Calculated properties

Q: What does r2SCAN+rVV10 give for La5BiTe4 in I4/mmm?
A: The perceptual lightness L* is 54, the CIELAB a* is 3, the CIE 1976 b* coordinate is 0.00 and the CIE 1976 a,b chroma is 3.

Q: What does r2SCAN shifted to the HSE06 gap give for LiPaGeS4 in Imma?
A: The refractive index along the a axis at 589 nm is 2.89, the nb(589 nm) is 2.97 and the index of refraction along c at a wavelength of 589 nm is 3.06.

Task: estimate the r2SCAN result for Ti2Ge3Si in C222_1.
Answer: absorption cross section per unit volume of a small sphere in water from 400 to 700 nm 9.9 μm²/μm³ and absorption cross section per unit volume of a small sphere in water from 700 to 1350 nm 5.1 μm²/μm³

Task: estimate the r2SCAN result for La3FeSiS7 in P6_3.
Answer: splitting between the top valence band and the next same-spin band 0.00 eV

Task: estimate the r2SCAN+U result for Mn2TiF8 in C2/m.
Answer: unsigned quadrupole coupling constant (QCC) of Ti 17.0 MHz and max. NQR freq. (Ti) 3.62 MHz

Q: What does r2SCAN shifted to the HSE06 gap give for BiNbO4 in C2/c?
A: The n at 589 nm along the indicatrix axis 23° from the crystallographic c axis is 2.09, the nb(589 nm) is 2.50 and the refractive index at 589 nm for light polarized at 44° to a is 2.51.

Task: estimate the r2SCAN result for Rb2(NH3)2C2 in C2/m.
Answer: number of electrons in occupied 4p states per Rb atom 6.0, mean energy of the filled rubidium 4p states measured from the valence band edge -10.54 eV, number of electrons in occupied 2p states per C atom 3.0, mean energy of the filled carbon 2p states measured from the valence band edge -0.96 eV, number of electrons in occupied 2p states per N atom 4.4 and mean energy of the filled nitrogen 2p states measured from the valence band edge -5.07 eV

Q: What does r2SCAN+U+rVV10 give for K4Ti4OBr12 in C2/m?
A: The effective mass of electrons is 30.00 m_e.

Task: estimate the r2SCAN result for BaRu4Sn6 in I-42m.
Answer: R at λ = 450 nm 52 %, R at λ = 550 nm 47 %, R at λ = 633 nm 46 % and R at λ = 650 nm 45 %

Q: What does r2SCAN give for Ca3Ni6PtC2 in R-3m?
A: The ε2 at 3 eV excluding the intraband (Drude) term is 11 and the ε2 at 5 eV excluding the intraband (Drude) term is 6.6.

Q: What does r2SCAN give for Hf3Co2Zn3 in P-62m?
A: The volume is 16.1 A^3/atom.

Q: What does r2SCAN give for Sc3Co8Cu in R3m?
A: The minimum Co–Co interatomic distance is 2.38 Å, the dNN(Sc–Co) is 2.70 Å and the dNN(Co–Cu) is 2.73 Å.

Task: estimate the r2SCAN result for SrLa2Pt2 in P4/mbm.
Answer: formation enthalpy -0.94 eV/atom

Task: estimate the r2SCAN result for Y3PdIn3Ge2 in P-62m.
Answer: Y 4d projected DOS at the Fermi level (states/eV per Y atom) 0.65, Pd 4d projected DOS at the Fermi level (states/eV per Pd atom) 0.31, In 5s projected DOS at the Fermi level (states/eV per In atom) 0.085, In 5p projected DOS at the Fermi level (states/eV per In atom) 0.25, Ge 4s projected DOS at the Fermi level (states/eV per Ge atom) 0.052 and Ge 4p projected DOS at the Fermi level (states/eV per Ge atom) 0.18

Task: estimate the HSE06 result for C24H38N8O8 in P-1.
Answer: calculated band gap Eg 3.42 eV

Q: What does r2SCAN give for RaFe2S3 in Amm2?
A: The formation enthalpy is -1.22 eV/atom.

Q: What does HSE06 give for Ba2InAlSe5 in Cmc21?
A: The calculated smallest direct gap is 2.05 eV and the calculated E_gap with SO coupling is 1.96 eV.

Q: What does r2SCAN give for VPt6Ga in P4/mmm?
A: The volume is 14.8 A^3/atom.

Task: estimate the r2SCAN+U result for Ba2FeAs2O6 in C2/m.
Answer: C44 3.5 GPa, C55 2.9 GPa, C66 27.8 GPa, C15 -0.6 GPa, C25 0.8 GPa and C35 -2.7 GPa

Task: estimate the r2SCAN+rVV10 shifted to the HSE06 gap result for Er2OBr3 in C2/m.
Answer: refractive index at 589 nm for light polarized at 10° to a 2.05, nb(589 nm) 2.45 and refractive index at 589 nm for light polarized nearly perpendicular to the ab plane 2.58

Q: What does r2SCAN+U shifted to the HSE06 gap give for Na2AgNiO4 in P2/m?
A: The n(0) is 2.43, the electronic dielectric constant is 5.90, the real part of the complex refractive index at 589 nm is 3.10, the long-wavelength birefringence is 0.802, the refractive-index anisotropy at 589 nm is 1.264 and the optical absorption edge at 1 μm⁻¹ (direct transitions only) is 1.93 eV.

Task: estimate the r2SCAN+rVV10 result for K3La2ThS6 in C2/m.
Answer: ε2 at 3 eV excluding the intraband (Drude) term 0.11 and ε2 at 5 eV excluding the intraband (Drude) term 5.8

Task: estimate the r2SCAN result for Sc4Co3Au in P4/mmm.
Answer: formation enthalpy -0.45 eV/atom

Q: What does r2SCAN give for BiMg2InO6 in R3?
A: The number of electrons in occupied 6s states per Bi atom is 1.0, the mean energy of the filled bismuth 6s states measured from the valence band edge is -8.31 eV, the number of electrons in occupied 6p states per Bi atom is 1.1, the mean energy of the filled bismuth 6p states measured from the valence band edge is -3.57 eV, the number of electrons in occupied 5s states per In atom is 0.6 and the mean energy of the filled indium 5s states measured from the valence band edge is -4.52 eV.

Task: estimate the r2SCAN + SOC result for alpha-hafnium nitride bromide.
Answer: spin splitting ΔEVB 0.00 meV, spin-splitting parameter α of the valence band 0.00 eV Å, conduction band spin-splitting energy 0.00 meV and conduction band spin splitting parameter αc 0.00 eV Å

Task: estimate the r2SCAN result for La2CuAu3 in Pmm2.
Answer: Drude plasma energy ħΩ_p 4.54 eV, vF,rms 5.38 ×10⁵ m/s, electrical resistivity times electron MFP 13.9 ×10⁻¹⁶ Ω m², ħω_p,min 3.90 eV, maximum Drude plasma frequency 4.89 eV and product of bulk resistivity and mean free path (ρ0λ) along the optimal axis 12.4 ×10⁻¹⁶ Ω m²

Q: What does r2SCAN give for Rh4Pt4Sb in I4/mmm?
A: The ε2 at 3 eV excluding the intraband (Drude) term is 14 and the ε2 at 5 eV excluding the intraband (Drude) term is 6.2.

Q: What does r2SCAN give for Zr4GeC2Bi in P-6m2?
A: The dNN(Zr–C) is 2.31 Å, the dNN(Zr–Ge) is 2.89 Å and the dNN(Zr–Bi) is 3.14 Å.

Q: What does r2SCAN+rVV10 give for Rb4AuBr3 in Cmmm?
A: The electron mass parallel to the c-axis is 0.42 m_e, the effective mass of electrons along the crystallographic b axis is 1.4 m_e and the electron effective mass along a is 2.5 m_e.

Task: estimate the r2SCAN result for Zr3Co2Ir in Cmmm.
Answer: Co-projected spin moment magnitude from a calculation with spin-orbit coupling 1.63 μ_B, Ir-projected spin moment magnitude from a calculation with spin-orbit coupling 0.23 μ_B and spin contribution to the total magnetic moment with SOC 2.80 μB per formula unit

Task: estimate the r2SCAN result for RbCoNp2S4 in Cmcm.
Answer: mean energy of the filled neptunium 5f states measured from the Fermi level -0.98 eV, number of electrons in occupied 3p states per S atom 4.7 and mean energy of the filled sulfur 3p states measured from the Fermi level -4.05 eV

Q: What does r2SCAN give for Ba2Cu3CmO6 in P4/mmm?
A: The formation enthalpy is -2.06 eV/atom.